First-principles data

Within vdW-DF, the neutral Cd vacancy (next to 1 Se and 3 Te) in ordered CdSe0.5Te0.5 (space group P3m1, no. 156) (36-atom simulation cell, with respect to the elemental phases) (remark: doubtful: it includes the strain energy of another functional's geometry) is found to have a formation energy E_f of 1.5 eV.

The neutral Zn vacancy in ZrMoZn4 (space group F-43m, no. 216) (24-atom simulation cell, with respect to the elemental phases) was studied in BEEF-vdW, where its formation energy E_f equals 1.7 eV.

The neutral N vacancy (site 3 of 8) in InGa5Al2N8 (space group P3m1, no. 156) (48-atom simulation cell, with respect to the elemental phases) was studied in PBEsol, where its formation energy E_f equals 3.8 eV.

Within r²SCAN, a neutral Al self-interstitial in In4AlP4Sb (space group Cm, no. 8) (30-atom simulation cell, with respect to the elemental phases) (remark: doubtful) is found to have a formation energy E_f of 2.6 eV.

Within PET-OMat-S (machine-learned potential), the neutral Co vacancy in Co3Cu3S8 (space group R-3m, no. 166) (28-atom simulation cell, with respect to the elemental phases) is found to have a formation energy E_f of 3.0 eV.

A neutral S self-interstitial in Ba3Nb2S7 (space group I4/mmm, no. 139) (24-atom simulation cell, with respect to the elemental phases) was studied in MACE-MPA-0 (machine-learned potential), where its formation energy E_f equals 0.5 eV.

Within r2SCAN+rVV10, the neutral S vacancy (site 1 of 4) in W2S2SeTe (space group P3m1, no. 156) (36-atom simulation cell, with respect to the elemental phases) is found to have a formation energy E_f of 4.0 eV.

A neutral H interstitial in In3Ga3PSb5 (space group Cm) (36-atom cell, from the pure elements) was studied in LDA (remark: doubtful: it includes the strain energy of another functional's geometry), where its formation energy E_f equals 0.6 eV.

The neutral Bi vacancy (site 2 of 3) in Bi3SbSTe5 (space group Cm, no. 8) (30-atom simulation cell, with respect to the elemental phases) was studied in SevenNet-0+D3(BJ) (machine-learned potential), where its formation energy E_f equals 1.7 eV.

A neutral Ga vacancy in YRhGa (space group Pnma) (24-atom cell, from the pure elements) was studied in PET-MAD-S 1.6 (machine-learned potential), where its formation energy E_f equals 2.3 eV.

A neutral Rh vacancy in RuRh3 (space group Pm-3m) (32-atom cell, Rh-rich) was studied in r²SCAN, where its formation energy E_f equals 2.2 eV.

Within r²SCAN, the neutral Rh vacancy in Sc3Rh2Ag (space group P4/mmm, no. 123) (24-atom simulation cell, with respect to the elemental phases) (remark: doubtful) is found to have a formation energy E_f of 2.7 eV.